Computed values

At the LDA level, tetragonal ZnNiYSi₂ in #119 shows a theoretical E_gap of 0.00 eV. According to PET-OMat-S (machine-learned potential), Zn4SeTe3 in Cm has a Voigt–Reuss–Hill shear modulus of 22.06 GPa, a Hill Young's modulus E_H of 56.97 GPa, a polycrystalline Poisson's ratio ν (Hill average) of 0.291, a polycrystalline longitudinal sound velocity of 3.741 km/s, a transverse wave speed c_T in a polycrystalline solid of 2.031 km/s and an elastic-constant Debye temperature T_D of 222.0 K. According to PBEsol, monoclinic BiSrO₂Cl (010) in #11 (6.3 Å slab) has a VBM depth below vacuum of 5.20 eV. At the PBEsol+DMFT level, a neutral Se-site vacancy (v_Se) (site 2 of 2) in trigonal VMo₂Se₂Te₄ in #156 (simulation box of 36 atoms) shows a largest persistent d-electron local moment in the paramagnet of 1.220 Bohr magnetons and a maximum equal-time d-shell moment of 2.170 Bohr magnetons.